Calculated properties

According to hybrid DFT (HSE06), barium substituting for gallium (BaGa) in β-Ga2O3 (C2/m) (tetrahedral gallium position, defect charge -1) (remark: its small supercell probably lowers the symmetry) has a separation between the barium atom and each of its 3 nearest oxygen atoms of 2.31 Å, a Ba–O stretching force constant for the 3 nearest O neighbors of 9.4 eV/Å², a separation between barium and its 4th closest neighboring oxygen atom of 2.36 Å and a bond-stretching force constant k between Ba and its 4th closest O atom of 8.2 eV/Å².